According to r²SCAN+rVV10, orthorhombic SiS2 in Ibam has an average QTAIM atomic volume of Si of 5.7 Å^3 and an average QTAIM atomic volume of S of 33.6 Å^3.

According to DFT-r2SCAN, ScZr₂Fe₄Ge₄ in Immm, #71 has an average QTAIM atomic volume of Sc of 11.6 Å^3, an average QTAIM atomic volume of Zr of 14.3 Å^3, an average QTAIM atomic volume of Fe of 13.5 Å^3 and an average QTAIM atomic volume of Ge of 19.8 Å^3.

At the r²SCAN+rVV10 level, C16H12N2S3 in P-1 shows an average QTAIM atomic volume of C of 10.3 Å^3, an average QTAIM atomic volume of H of 6.7 Å^3, an average QTAIM atomic volume of N of 16.3 Å^3 and an average QTAIM atomic volume of S of 25.2 Å^3.

According to DFT-r2SCAN, CaCoNiB₂ in I4̄m2, #119 has an average QTAIM atomic volume of Ca of 12.7 Å^3, an average QTAIM atomic volume of Co of 11.8 Å^3, an average QTAIM atomic volume of Ni of 11.9 Å^3 and an average QTAIM atomic volume of B of 12.4 Å^3.

According to DFT-r2SCAN, SrCuZn₆ in P4/mmm, #123 has an average QTAIM atomic volume of Sr of 19.0 Å^3, an average QTAIM atomic volume of Cu of 15.3 Å^3 and an average QTAIM atomic volume of Zn of 18.5 Å^3.

According to DFT-r2SCAN, Li2PdSb in F-43m has an average QTAIM atomic volume of Li of 3.6 Å^3, an average QTAIM atomic volume of Pd of 25.3 Å^3 and an average QTAIM atomic volume of Sb of 31.4 Å^3.

At the DFT-r2SCAN level, Au₆In in R3̄, #148 shows an average QTAIM atomic volume of Au of 18.5 Å^3 and an average QTAIM atomic volume of In of 16.5 Å^3.

According to r²SCAN+U+rVV10, WI₂Cl₂ in Cmmm, #65 has an average QTAIM atomic volume of W of 15.3 Å^3, an average QTAIM atomic volume of I of 38.9 Å^3 and an average QTAIM atomic volume of Cl of 30.1 Å^3.